Computed values

Q: What does RPBE on r²SCAN geometries give for interstitial Be diffusion in hexagonal NbN (niobium nitride) (#187) (remark: not checked against measurements)?
A: The migration energy in the (001) plane is 4.56 eV, the upper bound on the migration barrier for three-dimensional diffusion is 5.08 eV and the solution energy at the highest saddle point, relative to bulk Be is 6.67 eV.

Task: estimate the harmonic transition-state theory on optB88-vdW//rev-vdW-DF2 result for the reaction CCC* → C2* + C* on Al/Cu-terminated η2-CuAl(001) (axes b < c < a) (remark: the same calculation in rev-vdW-DF2 missed its lab check on barriers).
Answer: decadic logarithm of the forward rate coefficient in s⁻¹ at 200 °C 1.9, decadic logarithm of the forward rate coefficient in s⁻¹ at 300 °C 3.9, decadic logarithm of the forward rate coefficient in s⁻¹ at 400 °C 5.3 and base-10 logarithm of the per-site reverse rate constant in s⁻¹ at 300 °C and unit coverages 2.3

Task: estimate the DFT-LDA result for a bilayer of α-In2Se3-type Al2Se3 (fourfold side down) sliding from AbBcA BcCaB to AbBcA CaAbC stacking (anion positions in capital letters, lowest atomic plane first) (remark: not checked against measurements; rough, as the gap is nearly or fully closed).
Answer: change in the electrostatic potential jump, upper minus lower vacuum 8.8 mV, switchable out-of-plane polarization P_2D (half the absolute change in dipole per area) 0.039 pC/m and peak interlayer shear stress (out of AbBcA BcCaB stacking) 302 MPa

Task: estimate the DFT (r2SCAN) result for an In atom (bonded to 5 O and 1 H; to 6 O without the defect; 1.97 Å from the defect) at an O vacancy holding one H (charge +1; as H on metal; the missing O was bonded to 3 In and 1 Zn; nearest metals Zn at 1.8 Å, In at 2.2 Å, In at 2.3 Å, In at 2.8 Å and In at 2.9 Å) in amorphous InZnO_x (In/Zn = 1/1) (remark: not checked against measurements; a learned potential made the glass; without the cell's charged background, about 0.2 eV higher per unit of positive charge; with the core hole its sign may differ).
Answer: initial-state In 1s core-level binding energy shift relative to the In average in the defect-free film 0.50 eV and initial-state In 1s core-level binding energy shift relative to the same atom in the defect-free structure 0.39 eV

Task: estimate the PBEsol on r²SCAN geometries result for Ta diffusion by exchange with a vacancy in cubic Mo3Si (trimolybdenum silicide) (#223) (Mo sublattice, paired with V_Mo, rich limits at the elemental references or the onset of spontaneous vacancy formation, other compounds not considered) (remark: the same calculation in r2SCAN missed its lab check; an upper bound; diffusion in real samples may be far faster).
Answer: diffusion activation energy at the equilibrium vacancy concentration under Mo-rich conditions 5.57 eV and diffusion activation energy at the equilibrium vacancy concentration under Si-rich conditions 5.07 eV

Q: What does PBEsol (partly with r²SCAN force constants) + T-matrix and Boltzmann transport give for a Fe interstitial (Fe(i)) in wurtzite aluminum nitride (1 × 10²⁰ cm⁻³ defects in the +3 charge state, 1 unpaired electron each, excluding scattering by free carriers) (remark: the same calculation in r2SCAN missed its lab check on dopants that give free carriers; the defect's scattering is probably a little low; leaves out scattering by the defect's spin or reorientation)?
A: The mean phonon-defect scattering rate τ⁻¹ at a frequency of 2 THz is 0.98 ns⁻¹, the mean phonon-defect scattering rate τ⁻¹ at a frequency of 3 THz is 5.9 ns⁻¹, the mean phonon-defect scattering rate τ⁻¹ at a frequency of 4 THz is 23 ns⁻¹, the mean phonon-defect scattering rate τ⁻¹ at a frequency of 6 THz is 130 ns⁻¹, the mean phonon-defect scattering rate τ⁻¹ at a frequency of 8 THz is 150 ns⁻¹ and the mean phonon-defect scattering rate τ⁻¹ at a frequency of 12 THz is 230 ns⁻¹.

Q: What does r²SCAN+rVV10 give for polar orthorhombic (Pca21) ZrO2 (biaxial strain +2% in the (011) film plane, domain-wall-free polarization switching through the t-phase) (remark: this method missed its lab check; real films switch at far lower fields)?
A: The ideal coercive field from the steepest point of the switching energy profile, forward is 10.1 MV/cm and the E_c (intrinsic, max. path slope, backward) is 10.2 MV/cm.

Task: estimate the hybrid DFT (HSE06) result for a Zn substitutional on In adjacent to a Zr substitutional on In (Zn(In)–Zr(In)) in bixbyite indium oxide (#206) (charge +1, spin 1/2, on the In site with 6 O at a mean 2.19 Å and the In site with 6 O at a mean 2.19 Å, about C1 symmetry, nucleus: O with 1 Zn at 2.05 Å and 3 In at 2.19 to 2.24 Å, 2.86 Å from the atom with the most spin).
Answer: ¹⁷O A_iso -4.10 MHz, electron–nuclear dipolar coupling constant T for ¹⁷O (A∥ = A_iso + 2T) -7.43 MHz, ¹⁷O C_Q -1.32 MHz, asymmetry parameter η 0.44, Voronoi atomic spin population ρ 0.040 electrons and net s-electron spin within the atom's projector augmented-wave sphere 0.001 electrons